IrNaK2F6 [Fm-3m] was studied in r2SCAN, where its mean electron effective mass equals 2.10 m_e.
CuPd8 [I4/mmm] was studied in r2SCAN, where its field gradient Vzz (Cu) equals -0.75 ×10²¹ V/m², its field gradient's asymmetry (Cu) equals 0.00, its quadrupole coupling size (Cu) equals 4.01 MHz and its highest NQR line (Cu) equals 2.00 MHz.
Within r2SCAN, EuRu4B4 [I41/acd] is found to have a magnetisation of 0.63 T and a spin polarisation at Fermi level of 41 %.
C20H28Ag2N4O10S2 [P-1] was studied in r2SCAN+rVV10, where its gap slope with pressure equals -94.8 meV/GPa, its calculated gap slope with log volume equals 1.43 eV, its calculated least direct gap slope with log volume equals 1.89 eV and its hydrostatic bulk modulus equals 15.1 GPa.